Calculated properties

When Tl3Er3ZrSe8 (R-3m) is calculated with r2SCAN+rVV10 (remark: 4f levels left out), the calculated E<sub>g</sub> (direct) is 0.88 eV, the calculated E<sub>gap</sub> with SO coupling is 0.82 eV and the calculated direct gap E<sub>g</sub>,dir with spin-orbit coupling included is 0.82 eV.

We ran HSE06 on LuNpO<sub>4</sub> (R-3m, no. 166) and found that its calculated E<sub>g</sub> (direct) is 2.69 eV.

We ran HSE06 on BaAgF4 (C2/c) and found that its calculated E<sub>g</sub> (direct) is 3.72 eV.

When Rb4BeAs2 (R-3m) is calculated with HSE06, the calculated E<sub>g</sub> (direct) is 1.57 eV and the calculated E<sub>gap</sub> with SO coupling is 1.44 eV.

When Ag<sub>5</sub>SbO<sub>5</sub> (C2/m, no. 12) is calculated with HSE06, the calculated E<sub>g</sub> (direct) is 1.15 eV, the calculated E<sub>gap</sub> with SO coupling is 0.91 eV and the calculated direct gap E<sub>g</sub>,dir with spin-orbit coupling included is 1.06 eV.

We ran r2SCAN+rVV10 on Cs<sub>8</sub>PI<sub>5</sub> (I-4, no. 82) and found that its calculated E<sub>g</sub> (direct) is 1.10 eV and its calculated E<sub>gap</sub> with SO coupling is 1.08 eV.

When (O<sub>2</sub>)PbF<sub>5</sub> (P-1, no. 2) is calculated with HSE06, the calculated E<sub>g</sub> (direct) is 2.92 eV and the calculated E<sub>gap</sub> with SO coupling is 2.92 eV.

We ran HSE06 on C<sub>9</sub>H<sub>11</sub>ClN<sub>4</sub> (P-1, no. 2) and found that its calculated E<sub>g</sub> (direct) is 4.00 eV and its calculated E<sub>gap</sub> with SO coupling is 3.99 eV.

When CaPbTeO<sub>6</sub> (P312, no. 149) is calculated with HSE06, the calculated E<sub>g</sub> (direct) is 3.54 eV, the calculated E<sub>gap</sub> with SO coupling is 3.38 eV and the calculated direct gap E<sub>g</sub>,dir with spin-orbit coupling included is 3.55 eV.

We ran HSE06 on Na<sub>4</sub>GaCl<sub>5</sub> (C2/m, no. 12) and found that its calculated E<sub>g</sub> (direct) is 4.82 eV and its calculated E<sub>gap</sub> with SO coupling is 4.58 eV.

When CsRbSiTe<sub>3</sub> (C2/m, no. 12) is calculated with r2SCAN+rVV10, the calculated E<sub>g</sub> (direct) is 1.29 eV and the calculated E<sub>gap</sub> with SO coupling is 1.17 eV.

When BiInAl<sub>2</sub>Se<sub>6</sub> (C2/c, no. 15) is calculated with HSE06, the calculated E<sub>g</sub> (direct) is 2.06 eV, the calculated E<sub>gap</sub> with SO coupling is 1.52 eV and the calculated direct gap E<sub>g</sub>,dir with spin-orbit coupling included is 1.79 eV.

When C<sub>7</sub>H<sub>11</sub>LaN<sub>10</sub>O<sub>6</sub> (I2<sub>1</sub>2<sub>1</sub>2<sub>1</sub>, no. 24) is calculated with HSE06, the calculated E<sub>g</sub> (direct) is 4.70 eV and the calculated E<sub>gap</sub> with SO coupling is 4.70 eV.

When KCl<sub>2</sub> (C2/m, no. 12) is calculated with HSE06, the calculated E<sub>g</sub> (direct) is 3.72 eV and the calculated E<sub>gap</sub> with SO coupling is 3.71 eV.

We ran HSE06 on Li<sub>2</sub>LaCeO<sub>2</sub>Se<sub>2</sub> (P4mm, no. 99) and found that its calculated E<sub>g</sub> (direct) is 2.97 eV.

When Ag<sub>2</sub>SnF<sub>6</sub> (P2<sub>1</sub>/c, no. 14) is calculated with HSE06, the calculated E<sub>g</sub> (direct) is 3.62 eV, the calculated E<sub>gap</sub> with SO coupling is 3.46 eV and the calculated direct gap E<sub>g</sub>,dir with spin-orbit coupling included is 3.54 eV.

When beta-MoSi<sub>2</sub> is calculated with HSE06, the calculated E<sub>g</sub> (direct) is 1.11 eV and the calculated E<sub>gap</sub> with SO coupling is 0.53 eV.

We ran HSE06 on KCl<sub>5</sub> (Cm, no. 8) and found that its calculated E<sub>g</sub> (direct) is 3.74 eV and its calculated E<sub>gap</sub> with SO coupling is 3.65 eV.

When Sr2PbMnCl8 (P2/m) is calculated with HSE06, the calculated E<sub>g</sub> (direct) is 4.92 eV and the calculated E<sub>gap</sub> with SO coupling is 4.30 eV.

When Ba<sub>2</sub>InNbO<sub>6</sub> (P4/mmm, no. 123) is calculated with HSE06, the calculated E<sub>g</sub> (direct) is 2.76 eV and the calculated E<sub>gap</sub> with SO coupling is 1.27 eV.

When FePdBr<sub>6</sub> (C2/m, no. 12) is calculated with HSE06, the calculated E<sub>g</sub> (direct) is 1.12 eV.

We ran r2SCAN+rVV10 on Na2PTe3 (C2/m) and found that its calculated E<sub>g</sub> (direct) is 1.19 eV and its calculated E<sub>gap</sub> with SO coupling is 1.04 eV.

We ran GW (G0W0 from r2SCAN) on Sr<sub>5</sub>Bi<sub>2</sub>O<sub>2</sub> (P4/mmm, no. 123) and found that its calculated E<sub>g</sub> (direct) is 1.71 eV, its QP weight at the VBM is 0.78, its Z(CBM) is 0.78, its calculated E<sub>gap</sub> with SO coupling is 1.20 eV and its calculated direct gap E<sub>g</sub>,dir with spin-orbit coupling included is 1.20 eV.

We ran HSE06 on Li<sub>3</sub>CoO<sub>3</sub> (P-1, no. 2) and found that its calculated E<sub>g</sub> (direct) is 3.41 eV.

We ran HSE06 on AsTeBr (P3m1, no. 156) and found that its calculated E<sub>g</sub> (direct) is 1.49 eV, its calculated E<sub>gap</sub> with SO coupling is 1.20 eV and its calculated direct gap E<sub>g</sub>,dir with spin-orbit coupling included is 1.29 eV.

When Rb2AgNbS4 (Fddd) is calculated with HSE06, the calculated E<sub>g</sub> (direct) is 3.15 eV and the calculated E<sub>gap</sub> with SO coupling is 3.13 eV.

When CsTlPb<sub>2</sub>Cl<sub>6</sub> (Amm2, no. 38) is calculated with HSE06, the calculated E<sub>g</sub> (direct) is 3.21 eV, the calculated E<sub>gap</sub> with SO coupling is 2.17 eV and the calculated direct gap E<sub>g</sub>,dir with spin-orbit coupling included is 2.17 eV.

We ran HSE06 on TlCuSbBr<sub>6</sub> (C2, no. 5) and found that its calculated E<sub>g</sub> (direct) is 1.36 eV and its calculated E<sub>gap</sub> with SO coupling is 1.24 eV.

When Tl3Y3SnS8 (R-3m) is calculated with HSE06, the calculated E<sub>g</sub> (direct) is 0.71 eV, the calculated E<sub>gap</sub> with SO coupling is 0.67 eV and the calculated direct gap E<sub>g</sub>,dir with spin-orbit coupling included is 0.70 eV.

When Cs2SrCrI6 (C2/m) is calculated with HSE06, the calculated E<sub>g</sub> (direct) is 2.57 eV and the calculated E<sub>gap</sub> with SO coupling is 2.44 eV.

We ran r2SCAN+rVV10 on K<sub>6</sub>Na<sub>3</sub>GaP<sub>4</sub> (P6<sub>3</sub>/mmc, no. 194) and found that its calculated E<sub>g</sub> (direct) is 1.46 eV.

We ran HSE06 on NaCoRuCl<sub>6</sub> (C2, no. 5) and found that its calculated E<sub>g</sub> (direct) is 2.05 eV.